DFT results

Sr4Al6O12S (I-43m); r²SCAN; Vzz(Sr) 0.34 ×10²¹ V/m²; ηQ(Sr) 0.00; absolute value of the nuclear quadrupole coupling constant of strontium 2.47 MHz; highest Sr NQR frequency 0.412 MHz; Vzz(Al) 1.08 ×10²¹ V/m²; ηQ(Al) 0.00